Formula	System	Functional	Remark	Result
Pca2₁ Hf₀.₅Zr₀.₅O₂ with 12.5% Tm on cation sites, compensated by vacancies on 3.12% of O sites	stress-free, one quasi-random Hf14Zr14Tm4O62 cell, single domain, axis 1 the long one and 3 along the polarization as counted from fluorite	r2SCAN meta-GGA	not checked against measurements; functionals disagree widely	piezoelectric constant d33 -0.5 pm/V; piezoelectric constant d33,f of a clamped film (along c) -1.18 pm/V
Al- and Cl-doped o-Hf₀.₅Zr₀.₅O₂ (Pca2₁), Al on 6.25% of cation sites and Cl on 3.12% of anion sites	stress-free, one quasi-random Hf15Zr15Al2O62Cl2 cell, single domain, axis 1 the long one and 3 along the polarization as counted from fluorite	r2SCAN+rVV10	not checked against measurements; uncertain, as one strain is very soft	piezoelectric constant d33 -2.9 pm/V; piezoelectric constant d31 -7.4 pm/V; piezoelectric constant d32 -2.4 pm/V; piezoelectric constant d15 -7.1 pm/V; piezoelectric constant d24 5.3 pm/V
polar orthorhombic (Pca2_1) Hf₀.₅Zr₀.₅O₂, Gd on 12.5% of cation sites, Si on 6.25% of cation sites, compensating O vacancies on 3.12% of O sites	stress-free, one quasi-random Hf13Zr13Gd4Si2O62 cell, single domain, axis 1 the long one and 3 along the polarization as counted from fluorite	DFT-LDA	not checked against measurements; a more distorted form of the stress-free polar phase is lower	piezoelectric constant d33 -3.5 pm/V; piezoelectric constant d31 3.8 pm/V; piezoelectric constant d32 -2.3 pm/V; piezoelectric constant d15 1.9 pm/V; piezoelectric constant d24 13.9 pm/V; piezoelectric constant d33,f of a clamped film (along c) -3.10 pm/V
wurtzite ZnO:Al with 4.17% cation-site substitution and 2.08% of cation sites vacant for charge compensation	stress-free, one quasi-random Zn45Al2O48 cell, single domain	DFT (PBEsol)	the same calculation in r2SCAN+rVV10 missed its lab check; the gap is narrow, which makes responses unsure	piezoelectric constant d33 12.1 pm/V; piezoelectric constant d31 -5.9 pm/V; piezoelectric constant d15 -13.5 pm/V; piezoelectric constant d33,f of a clamped film (along c) 6.27 pm/V
wz-AlN alloyed with As at an anion fraction of 2.08%	stress-free, Al48N47As cell, single domain	DFT (PBEsol)	the same calculation in r2SCAN+rVV10 missed its lab check	piezoelectric constant d33 6.2 pm/V; piezoelectric constant d31 -2.5 pm/V; piezoelectric constant d15 -3.2 pm/V; piezoelectric constant d33,f of a clamped film (along c) 4.68 pm/V
polar Pca2₁ phase of HfO₂ with 3.12 cat.% Ba and 6.25 cat.% Ta	stress-free, one quasi-random Hf29Ta2BaO64 cell, single domain, axis 1 the long one and 3 along the polarization as counted from fluorite	DFT-LDA	not checked against measurements	piezoelectric constant d33 -2.9 pm/V; piezoelectric constant d31 -2.1 pm/V; piezoelectric constant d32 -1.7 pm/V; piezoelectric constant d15 -1.5 pm/V; piezoelectric constant d24 8.6 pm/V; piezoelectric constant d33,f of a clamped film (along c) -4.29 pm/V
wz-GaN:Be,Ge with 12.5% Be and 12.5% Ge as percentages of all cation sites	stress-free, one quasi-random Ga36Be6Ge6N48 cell, single domain	r2SCAN+rVV10	this method missed its lab check	piezoelectric constant d33 2.1 pm/V; piezoelectric constant d31 -1.1 pm/V; piezoelectric constant d15 -2.5 pm/V; piezoelectric constant d33,f of a clamped film (along c) 1.58 pm/V
polar orthorhombic (Pca21) ZrO2 with Ca on 6.25% of the cation sites and Nb on 12.5% of the cation sites	stress-free, one quasi-random Zr26Nb4Ca2O64 cell, single domain, axis 1 the long one and 3 along the polarization as counted from fluorite	r2SCAN meta-GGA	not checked against measurements	piezoelectric constant d33 -1.1 pm/V; piezoelectric constant d31 -6.3 pm/V; piezoelectric constant d32 -3.2 pm/V; piezoelectric constant d15 -3.5 pm/V; piezoelectric constant d24 14.4 pm/V; piezoelectric constant d33,f of a clamped film (along c) -3.75 pm/V
polar Pca2₁ phase of Hf₀.₅Zr₀.₅O₂ with 6.25 cat.% Y and 6.25 cat.% P	stress-free, one quasi-random Hf14Zr14Y2P2O64 cell, single domain, axis 1 the long one and 3 along the polarization as counted from fluorite	r2SCAN+rVV10	not checked against measurements; functionals disagree widely	piezoelectric constant d33 0.0 pm/V; piezoelectric constant d33,f of a clamped film (along c) -2.30 pm/V
polar o-phase HfO₂ (Pca21, No. 29) with anion-site fractions of 3.12% N and 3.12% H	stress-free, Hf32O60N2H2 cell, single domain, axis 1 the long one and 3 along the polarization as counted from fluorite	HSE06 hybrid DFT	not checked against measurements	piezoelectric constant d33 -0.9 pm/V; piezoelectric constant d31 -3.5 pm/V; piezoelectric constant d32 -1.6 pm/V; piezoelectric constant d15 -3.3 pm/V; piezoelectric constant d24 5.1 pm/V; piezoelectric constant d33,f of a clamped film (along c) -2.35 pm/V
Mg-doped wurtzite ZnS with Mg on 50% of cation sites	stress-free, one quasi-random Zn24Mg24S48 cell, single domain	r2SCAN meta-GGA	not checked against measurements	piezoelectric constant d33 5.8 pm/V; piezoelectric constant d31 -2.9 pm/V; piezoelectric constant d15 -7.0 pm/V; piezoelectric constant d33,f of a clamped film (along c) 3.55 pm/V
Cd-doped wurtzite ZnS with Cd on 33.3% of cation sites	stress-free, one quasi-random Zn32Cd16S48 cell, single domain	DFT (PBEsol)	not checked against measurements	piezoelectric constant d33 3.8 pm/V; piezoelectric constant d31 -2.2 pm/V; piezoelectric constant d15 -5.8 pm/V; piezoelectric constant d33,f of a clamped film (along c) 2.15 pm/V
S-substituted polar orthorhombic ZrO₂ (Pca2_1) with S on 1.56% of the anion sites	stress-free, Zr32O63S cell, single domain, axis 1 the long one and 3 along the polarization as counted from fluorite	r2SCAN meta-GGA	not checked against measurements	piezoelectric constant d33 -2.3 pm/V; piezoelectric constant d31 -3.7 pm/V; piezoelectric constant d32 -3.2 pm/V; piezoelectric constant d15 -3.8 pm/V; piezoelectric constant d24 9.1 pm/V; piezoelectric constant d33,f of a clamped film (along c) -4.37 pm/V
wz-ZnO:Li,Ga with 16.7% Li and 16.7% Ga as percentages of all cation sites	stress-free, one quasi-random Zn32Li8Ga8O48 cell, single domain	r2SCAN+rVV10	this method missed its lab check	piezoelectric constant d33 13.7 pm/V; piezoelectric constant d31 -6.4 pm/V; piezoelectric constant d15 -13.6 pm/V; piezoelectric constant d33,f of a clamped film (along c) 7.36 pm/V
polar orthorhombic (Pca21) Hf0.5Zr0.5O2 with Y on 3.12% of the cation sites and F on 1.56% of the anion sites	stress-free, one quasi-random Zr16Hf15YO63F cell, single domain, axis 1 the long one and 3 along the polarization as counted from fluorite	HSE06 hybrid DFT	not checked against measurements	piezoelectric constant d33 -1.6 pm/V; piezoelectric constant d31 -4.0 pm/V; piezoelectric constant d32 -2.0 pm/V; piezoelectric constant d15 -3.7 pm/V; piezoelectric constant d24 6.2 pm/V; piezoelectric constant d33,f of a clamped film (along c) -3.28 pm/V
polar orthorhombic (Pca21) HfO2 with Ba on 6.25% of the cation sites and Ta on 12.5% of the cation sites	stress-free, one quasi-random Hf26Ta4Ba2O64 cell, single domain, axis 1 the long one and 3 along the polarization as counted from fluorite	r2SCAN meta-GGA	not checked against measurements	piezoelectric constant d33 -1.7 pm/V; piezoelectric constant d31 -8.2 pm/V; piezoelectric constant d32 -3.2 pm/V; piezoelectric constant d15 -6.4 pm/V; piezoelectric constant d24 5.0 pm/V; piezoelectric constant d33,f of a clamped film (along c) -4.69 pm/V
Zn-doped wurtzite BeO with Zn on 25% of cation sites	stress-free, one quasi-random Be36Zn12O48 cell, single domain	DFT (PBEsol)	not checked against measurements	piezoelectric constant d33 2.5 pm/V; piezoelectric constant d31 -1.4 pm/V; piezoelectric constant d15 -2.1 pm/V; piezoelectric constant d33,f of a clamped film (along c) 1.70 pm/V